First-principles data

r2SCAN+rVV10 run on hydroxylated α-Al2O3(0001), with 15.3 bridging OH per nm², C atom (in a molecule with no bond to the surface; bonded to H, 2 C and Ru; one of 10 alike) of intact adsorbed RuCp2, coverage 0.73 per nm² finished: bond length C-H = 1.08 Å, bond length C-C = 1.43 Å, bond length C-Ru = 2.18 Å, height above the adsorbate-free surface's top heavy atom = 4.2 Å
r2SCAN+rVV10 run on AlN(0001), with three F for every four top Al atoms, C atom (bonded to 3 H and In; C-In 2.11 Å) of intact adsorbed InMe3, coverage 1.00 per nm² (remark: the slab has an unscreened polarization field; partly dissociated, with a bond stretched by over 18%; at best metastable, as a reacted form is lower; a bond of the surface opens) finished: bond length C-H = 1.09 Å, height above the adsorbate-free surface's top heavy atom = 3.2 Å
r2SCAN+rVV10 run on amorphous HfO2 with 6.7 OH per nm², C atom (in C7H11HfN; bonded to H, 2 C and Hf; one of 5 alike) of the adsorbed product of the step O-H* + O-Hf(C5H5)(NMe2)2* → (O)2Hf(C5H5)(NMe2)* + HNMe2 (earlier: HfCp(NMe2)3 binds at O-H and loses NMe2 as HNMe2), coverage 0.84 per nm² (remark: one small patch, and a learned potential made the glass; the product may have lower forms) finished: bond length C-H = 1.08 Å, shortest bond length C-C = 1.41 Å, longest bond length C-C = 1.42 Å, bond length C-Hf = 2.55 Å, height above the adsorbate-free surface's top heavy atom = 1.2 Å
r2SCAN+rVV10 run on half-monolayer (2×1) phase of O in triply coordinated sites on Mo(110), C atom (in C9H21O3Ti; bonded to 3 H and C; one of 6 alike) of reacted Ti(OiPr)4 (split into C9H21O3Ti (on Mo and O) and C3H7O (on Mo)), coverage = 0.55/nm2 (remark: other products may be lower) finished: bond length C-H = 1.09 Å, bond length C-C = 1.51 Å, height above the adsorbate-free surface's top heavy atom = 2.8 Å
r2SCAN+rVV10 run on α-cristobalite SiO2(101) with 4.9 single silanols per nm², C atom (in C8H17N2Ni; bonded to 3 H and C; 1.1 Å above the adsorbate-free surface's top heavy atom) of the adsorbed product of the step O-H* + Ni(iPr-amd)2 → O-Ni(iPr-amd)* + HiPr-amd (iPr-amd = N,N'-diisopropylacetamidinato), coverage 0.61 per nm² (remark: the product may have lower forms) finished: bond length C-H = 1.09 Å, bond length C-C = 1.52 Å
r2SCAN+rVV10 run on fluorine-terminated silicon (111) with one fluorine atom on each outermost silicon atom, C atom (bonded to H and 2 C; one of 3 alike) of intact adsorbed pyridine, coverage = 0.87/nm2 (remark: an idealized termination) finished: bond length C-H = 1.08 Å, shortest bond length C-C = 1.38 Å, longest bond length C-C = 1.39 Å, height above the adsorbate-free surface's top heavy atom = 2.3 Å
r2SCAN+rVV10 run on clean GaN(10-10), C atom (in C5HF6O2; bonded to H and 2 C) of reacted hexafluoroacetylacetone (enol) (split into C5HF6O2 (on Ga and N) and H (on N)), coverage = 1.01/nm2 (remark: other products may be lower) finished: bond length C-H = 1.08 Å, shortest bond length C-C = 1.35 Å, longest bond length C-C = 1.52 Å, height above the adsorbate-free surface's top heavy atom = 2.3 Å
r2SCAN+rVV10 run on Ir(111)-(2×2) with 0.25 ML of O in fcc sites, C atom (in C4H11NSi; bonded to 3 H and C; one of 2 alike) of reacted SiH3(NEt2) (split into C4H11NSi (on Ir and O), OH (with O from the slab, with no bond to the surface) and H (on Ir)), coverage = 0.98/nm2 (remark: other products may be lower) finished: bond length C-H = 1.09 Å, bond length C-C = 1.52 Å, height above the adsorbate-free surface's top heavy atom = 3.3 Å